Calculated properties

With r2SCAN, we obtain for In3PSb2 in P3m1 a formation energy of -0.23 eV/atom.